Simulation summary

optB86b-vdW on r2SCAN geometries gives Rh on Ru's site in Ru (P63/mmc) (remark: not checked against measurements) a solution energy of Rh relative to bulk Rh of -0.02 eV.
r2SCAN on HSE06 geometries predicts that a Ge_Ga-Ca_Ga pair in gallium nitride (charge +1, spin 1/2, about C1 symmetry, nucleus: Ga with 4 N at 1.92 to 1.96 Å, 1.96 Å from the atom with the most spin, the higher in isotropic coupling's size of 2 such) has an e²qQ/h for ⁶⁹Ga of 17.3 MHz and a spin density integrated over the atom's Voronoi cell of -0.008 electrons.
LAK on r2SCAN geometries gives an O atom (bonded to 1 In and 3 Ga; to 1 In and 2 Ga without the defect; 2.36 Å from the defect) at an O vacancy (charge +2; the missing O was bonded to 3 In and 1 Ga; nearest metals In at 2.4 Å, In at 2.5 Å, In at 2.5 Å, Ga at 2.5 Å and Ga at 3.2 Å) in non-crystalline In–Ga–Zn oxide with [In]:[Ga]:[Zn] = 1:4:1 (remark: such values missed their lab check; a learned potential made the glass; includes a lasting rearrangement of the glass) a ¹⁷O quadrupole coupling constant (C_Q) of 2.21 MHz.
HSE06 on r2SCAN geometries predicts that a Zn atom (bonded to 5 O; 3.97 Å from the defect) at interstitial H (charge +1; as a hydroxyl; nearest metals Ga at 2.4 Å, Zn at 2.7 Å, In at 2.7 Å, Ga at 2.8 Å and In at 3.2 Å) in amorphous In-Ga-Zn oxide (In:Ga:Zn = 3:2:1) (remark: such values missed their lab check; a learned potential made the glass) has a ⁶⁷Zn quadrupolar coupling constant C_Q of -14.7 MHz.